First-principles data

* WRuNi₂ (P4/mmm, no. 123): LDA electronic density of states near the Fermi level (within about 0.4 eV) 0.756 states/eV per atom
* SrCuO₆I (P312, no. 149), (112̄0) facet, 7.7 Å film: r2SCAN+D4 vacuum work function 6.1 eV
* double perovskite Sr₂AlNbO₆, Co on the Nb site, 1 in 4: PBEsol+SOC cell spin magnetic moment 1.993 Bohr magnetons, maximum site-projected spin moment 1.205 Bohr magnetons, maximum on-site orbital magnetic moment (absolute value) 0.244 Bohr magnetons
* Ir₂Ni (I4/mmm, no. 139): PBEsol mean atomic volume 13 Å³/atom
* YNi₂Al₂ (I4/mmm, no. 139), (100) facet, 8.1 Å film: HSE06 vacuum work function 4.1 eV
* VMn5Ga4 (P4/mmm), (110) surface, 4.0 Å film: PBEsol (remark: doubtful) average nearest-neighbor distance 2.504 Å, film thickness (nucleus to nucleus) 2.982 Å, minimum distance between any two atoms 2.380 Å
* Cr₂CoGe (F4̄3m, no. 216): PBEsol+DMFT largest long-lived d-shell local moment in the paramagnetic state 1.033 Bohr magnetons, largest instantaneous d-shell magnetic moment 2.160 Bohr magnetons, quasiparticle mass enhancement 1.847
* Pb₃SnSe₂Te₂ (P4mm, no. 99), Ag on the Sn site, 1 in 4: r2SCAN+rVV10 cell length a 4.397 Å, unit-cell parameter c 12.83 Å, average of the 6 shortest interatomic distances from the doping site 3.123 Å, volume change per atom -1.658 %
* HfCu4Al (F-43m), Au substituting for Cu, 1 in 16: SCAN electronic density of states near the Fermi level (within about 0.4 eV) 0.408 states/eV per atom
* MgPd₅Te (P4/mmm, no. 123), neutral missing Mg atom, 28-atom cell: HSE12 electronic density of states near the Fermi level (within about 0.4 eV) 0.247 states/eV per atom
* Zr₅TaZn₄ (P4/mmm, no. 123): PBEsol (remark: without LO-TO splitting) highest-frequency Γ mode without LO–TO splitting 198 cm^-1
* Zr₄ZnGaC₂ (P6̄m2, no. 187), (112̄0) facet, 8.2 Å film: HSE06 computed energy band gap 0.0 eV
* Ag₃InTiSe₄ (P4̄3m, no. 215): SCAN computed energy band gap 1.5 eV
* InBiO₂, slab model of the (101̄0) surface, about 9 Å thick (on the ordered crystal's own axes), with Au for the outermost Bi: HISS+SOC computed energy band gap 0.0 eV
* RuCoNiAl (I4̄m2, no. 119), (100) facet, 5.4 Å film: r2SCAN (remark: doubtful) vacuum work function 4.6 eV
* MoSi2-type Au₂Al, (101) facet, 15.6 Å film: HISS computed energy band gap 0.0 eV; vs measured: bulk Au2Al (phase not stated): band gap = 0 eV (metallic, no gap)